Simulation summary

1. Ba2LaNbO6 (barium lanthanum niobium oxide) [I4/m, tetragonal]: PET-OMAD-S (machine-learned potential) frequency of the lowest Γ-point optical mode (negative values denote imaginary frequencies) -70.19 cm-1
2. Cd2S3TeZn2 [R3m, rhombohedral], under biaxial strain of -3% in the (0001) plane, other dimensions fixed: Stillinger-Weber (force field) (remark: without LO-TO splitting) highest phonon wavenumber at q = 0 (without LO–TO splitting) 479 cm-1